| crystal | space group | case | functional | remark | result |
|---|---|---|---|---|---|
| BPH4 | Pmmn, #59 | (100) facet | r2SCAN+rVV10 | - | E_vac − E_VBM 6.40 eV |
| Li2BaSiSe4 | I-42m, #121 | (100) facet | r2SCAN+rVV10 | - | surface energy per unit area 0.54 J/m² |
| RuBe4Si | F-43m, #216 | - | DFT (r2SCAN) | - | theoretical density 5.11 g/cm³; E_hull (compound itself excluded from the hull) -64 meV atom⁻¹; cohesive energy 4.74 eV atom⁻¹; DOS(EF) 0.00 per eV per atom |
| TaPo2Te3 | Cmcm, #63 | (021) facet | r2SCAN+rVV10 | perhaps lowered by a distortion | surface energy per unit area 0.22 J/m² |